silanol-terminated SiO2(101) in the α-cristobalite structure, α_OH = 4.9 OH/nm² (single silanols only), reaction O-SiMe3* + MgCp2 → O-Mg(C5H5)* + Si(C5H5)Me3 (inhibitor's displacement; following O-H* + SiMe3(NMe2) → O-SiMe3* + HNMe2; the grafted Si is bonded to one O of the surface), periodic surface cell, 1.63 nm² by r2SCAN+rVV10 (remark: not checked against measurements) → activation barrier (from the adsorbed state) 2.37 eV, transition-state energy (relative to the separated reactants) 1.50 eV, reverse barrier (from the adsorbed products) 1.73 eV, overall barrier (largest rise from any state to a later one, desorption included) 2.37 eV
H-terminated Ge(110) except at the reaction site, reaction BH3(g) → BH2* + H* (dissociative adsorption) at two bonded surface atoms (bare Ge and bare Ge), periodic surface cell, 1.36 nm² by r2SCAN+rVV10 (remark: this method missed its lab check on barriers) → activation barrier (from the start of the path) 0.23 eV, transition-state energy (relative to the separated reactants) -0.87 eV, reverse barrier 0.55 eV
silicon (100)-(2×1) with a single hydrogen on each dimer atom, etch step (*Ge)2(*GeH)SiF + HF(g) → (*Ge)(*GeH)SiF2 + *GeH (HF breaking the Si-Ge back bond; Ge in place of three of the site's Si neighbours), 1.18 nm^2 surface supercell by rev-vdW-DF2//r2SCAN+rVV10 (remark: r2SCAN+rVV10 missed its lab check on barriers) → activation barrier (from the adsorbed state) 1.42 eV, transition-state energy (relative to the separated reactants) 1.09 eV, reverse barrier 1.72 eV
Si0.5Ge0.5(100) with each Si–Ge dimer capped by OH at Si and H at Ge, alternating sides along the row, etch step (*Ge)(*GeH)(*Si)Si(OH) + HF(g) + H2O(g) → (*Ge)(*GeH)SiF(OH) + *SiH + H2O(g) (HF breaking the Si-Si back bond, with H2O as the proton's relay), central Si, starting bonds to O/Si/Ge/Ge = 1.66/2.36/2.40/2.47 Å, dissociation of the 2.36 Å bond, 1.22 nm² per cell by rev-vdW-DF2//r2SCAN+rVV10 (remark: r2SCAN+rVV10 missed its lab check on barriers; one random arrangement of the alloy; other bonds change too) → activation barrier (from the adsorbed state) 1.44 eV, transition-state energy (relative to the separated reactants) 0.19 eV, reverse barrier (from the adsorbed products) 1.56 eV
amorphous HfO2 surface with an OH density of 6.7 nm⁻², reaction triazole → C2H2N3* + H* (by N-H scission; triazole = 1,2,4-triazole), simulation cell cross-section 1.19 nm² by optB88-vdW//r2SCAN+rVV10 (remark: r2SCAN+rVV10 missed its lab check on barriers; one patch of a glass that a learned potential made) → activation barrier (from the adsorbed state) 0.43 eV, transition-state energy (relative to the separated reactants) -1.06 eV
amorphous Si3N4 with 4.3 NH2 and 4.3 NH per nm², reaction C2H7ClNSi* + H* → C2H8ClNSi at a full inhibitor layer of dichlorodimethylsilane (bound by SiMe2Cl2 + H* → SiC2H6Cl* + HCl; 2.6 per nm²), 1.16 nm² cell by HSE06-D3(BJ)//r2SCAN+rVV10 (remark: r2SCAN+rVV10 missed its lab check on layers' densities and losses; its edge-sharing tetrahedra may be unusually reactive; one patch of a glass that a learned potential made; the products lie above the transition state; the slab has a lower form) → activation barrier 2.40 eV